| Formula | Space group | System | Functional | Remark | Result |
|---|---|---|---|---|---|
| chalcopyrite MgSiP2 | - | substitutional Mo on the Mg site (Mo(Mg)), Mo doping level: 6.25% | HSE06 | - | calculated gap between filled and empty levels 1.083 eV |
| Pd4Ag5 | I4/mmm, No. 139 | substitutional Mg on the Ag site (Mg(Ag)) (next to 6 Ag and 6 Pd), 1/15 substitution | N12 | doubtful: it includes the strain energy of another functional's geometry | substitution energy -1.32 eV |
| TiPdNiAu (1 0 0) surface | I-4m2, No. 119 | film 9.6 angstroms in thickness | EAM (force field) | - | surface energy 1.40 J/m2 |
| Hf3PtS8 | - | neutral vacant Hf site (Va(Hf)) (site 1 of 2) in a sheet, periodic cell with 36 atoms | HISS | - | calculated widest gap near the Fermi level 2.309 eV; calculated gap between filled and empty levels 2.309 eV |
| PtSe2Br2 | C2/m | - | r2SCAN+rVV10 | - | calculated band gap 0.94 eV |
| In3GaP3Sb | Amm2 | (010) surface, 20.9 Å film | HSE06 | - | ionization energy 4.86 eV |
| CoAgCu3 | R3m | neutral Cu vacancy (next to 3 Ag and 9 Cu), 35-atom cell, from the pure elements | PET-OMat-S (machine-learned potential) | - | formation energy 0.96 eV |
| Na2PtTe2 | Cmc2_1, No. 36 | - | HSE12s | - | calculated band gap 1.43 eV |
| PdAl4Si (11-20) surface | R-3m, No. 166 | film 6.3 angstroms in thickness | mTASK | - | calculated band gap 0.00 eV |
| TiNbCo4 | C2/m | - | HSE06 | - | density of states within about 0.4 eV of the Fermi level 0.845 states/eV per atom |
| Sc2Ni6Si | P-3m1 | (0001) surface, 10.6 Å film | HSE06 | doubtful: it includes the strain energy of another functional's geometry | surface energy 1.49 J/m2 |
| L12 TiAl3 | Pm-3m | (111) surface, 9.1 Å film | HSE06 | - | density of states within about 0.2 eV of the Fermi level 0.267 states/eV per atom |
| TaWS3Se | - | substitutional N on the S site (N(S)) (site 1 of 3) in a sheet, 1/18 substitution | r²SCAN | doubtful | work function 5.70 eV |
| Sr3Mg3CdLa | I4mm, No. 107 | - | PBEsol | - | density of states within about 0.4 eV of the Fermi level 0.897 states/eV per atom; energy of mixing from Sr3Mg4La and Sr3Cd4La in the P4/mmm structure 3.176 meV/atom |
| ordered Hf0.5Zr0.5N | P321, No. 150 | - | PET-OMat-S (machine-learned potential) | - | volume 13.0 Å³/atom |
| IrRhNi2 (1 0 0) surface | I-4m2, No. 119 | film 3.6 angstroms in thickness | HISS+SOC | - | calculated band gap 0.00 eV |